At the DFT-r2SCAN level, cubic PrMgCo4 (space group F-43m) shows a volume per atom of 15 Å3/atom.
According to r²SCAN+rVV10, the (211) surface of Nowotny–Juza LiMgAs has a surface energy σ of 1.0 J m-2.
At the DFT-r2SCAN level, the (021) surface of Pb5Zr2Ti3O15 (space group Pmm2) shows a surface energy σ of 1.0 J m-2.
At the DFT-r2SCAN level, rhombohedral magnesium hafnate (MgHfO3) (space group R-3) shows a bulk elastic modulus of 161 GPa.
At the r²SCAN+rVV10 level, the (110) surface of tetragonal KAgCuSbS4 (space group I-4) shows a surface energy σ of 0.5 J m-2.
According to DFT-r2SCAN, Sc2Mn3Al9 (space group Cmcm) has a volumetric mass density of 3.68 g/cm³, a decomposition energy (negative if stable) of 71 meV per atom, a cohesive energy per atom of 3.92 eV per atom and a density of states at the Fermi energy of 0.36 per eV per atom.
According to DFT-HSE06, rhombohedral TlNdSe2 (space group R-3m) (remark: 4f levels left out) has a calculated VBM–CBM gap of 1.8 eV.
According to DFT-r2SCAN, tetragonal ScV2O4 (space group I4_1/amd) has a volumetric mass density of 4.45 g/cm³, a decomposition energy (negative if stable) of 34 meV per atom, a cohesive energy per atom of 6.48 eV per atom and a density of states at the Fermi energy of 0.15 per eV per atom.
At the DFT-PBEsol level, the (10-11) surface of hexagonal Ta4GeC3 (space group P6_3/mmc) shows a surface energy σ of 2.4 J m-2.
According to DFT-r2SCAN, orthorhombic Mg2ZnN2 (space group Ibam) has a volume per atom of 13 Å3/atom.
According to DFT-PBEsol, the (0001) surface of hexagonal V3IrAl2 (space group P6/mmm) has a surface energy σ of 2.4 J m-2.
At the DFT-r2SCAN level, tetragonal ThNi2Ge2 (space group I4/mmm) shows a volumetric mass density of 9.80 g/cm³, a cohesive energy per atom of 5.32 eV per atom and a density of states at the Fermi energy of 0.498 per eV per atom.